DFT results

| Compound | Symmetry | System | Functional | Remark | Result |
|---|---|---|---|---|---|
| CrFeSi | F-43m | (110) face, 5.6 Å film | r2SCAN+SOC | doubtful | surface energy σ 2.58 J/m² |
| Nb6CN2 | P-31m | (10-10) face, 4.6 Å film | DFT (PBEsol) | - | calculated bandgap 0.00 eV |
| Sr2NiCuAs2 | P-6m2 | C_i^0 center, 24-atom cell | r2SCAN meta-GGA | doubtful | density of states within about 0.4 eV of the Fermi energy 0.327 states/eV per atom |
| La2NiCuGe2 | P-6m2 | (11-20) surface, 8.3 Å film | HSE06 hybrid DFT | - | calculated bandgap 0.00 eV |
| AuSn2Bi | R-3m | (11-20) face, 6.4 Å film | rMS-RPBEl | - | workfunction 4.05 eV |
| CaNi3O4 | Pm-3n | S_O center, 1 in 16 | r2SCAN meta-GGA | - | ΔE_sub 3.00 eV |
| Co2SiGe3 | Pn-3m | - | PET-OMat-S (machine-learned potential) | - | Hill shear modulus 46.00 GPa; modulus of elasticity (Hill average) 123.1 GPa; Γ-point frequency of the computational cell's topmost phonon branch 277.5 cm^-1; ΔE_mix vs. Fm-3m CoSi2 and Fm-3m CoGe2 24.28 meV per atom; Poisson's ratio from the Hill-averaged bulk and shear moduli 0.338; isotropic aggregate VP 5.215 km/s |
| Mg2Au4AgZn | P4/mmm | N_i^0 center, 32-atom cell, from the pure elements | GAM | doubtful: it includes the strain energy of another functional's geometry | energy of formation 3.63 eV |